Crystal & Case & Theory & Remark & Change in Ti 2p binding energy on introducing the defect (initial-state model, single atom, higher in value of 2 kinds of site 3.3 Å from the defect centre) [eV] & Defect-induced Ti 2p BE shift in the initial-state approximation (one atom, 3.4 Å from the defect center) [eV] & Defect-induced Hf 4f BE shift in the initial-state approximation (one atom, 3.5 Å from the defect center) [eV] & Defect-induced N 1s BE shift in the initial-state approximation (one atom, 3.6 Å from the defect center) [eV] \\
\hline
TiN(001)/m-HfO₂(010)/TiN(001) (+3.7 O/nm²) & Al on N's site (2.4 Å into the monoclinic HfO2(010) from the electrode's outer plane; nearest its centre are Al at 0.0 Å, O at 1.8 Å and O at 1.9 Å) in a stack & PBEsol on r²SCAN geometries & atoms' shifts narrowly missed their lab check; one small model of the interface; includes a wider rearrangement of the stack; atoms move off their sites & -0.46 & -0.57 & 0.15 & 0.12 \\